compound	space group	functional	remark	result
cubic Cu7Cd intermetallic	Fm-3m, cubic	r2SCAN-L	-	average volume per atom 12.8 Å³/atom
monoclinic strontium calcium oxide SrCaO4	C2/m, monoclinic	SCAN	doubtful	directionally averaged hole effective mass (harmonic mean) 1.439 m₀